First-principles data

ZrB2 (space group P6/mmm), Cd migration by the interstitial mechanism; RPBE on r²SCAN geometries (remark: not checked against measurements; may not be converged with the cell's size; a lower path may be missing); solution energy at the highest saddle (against bulk Cd): 15.47 eV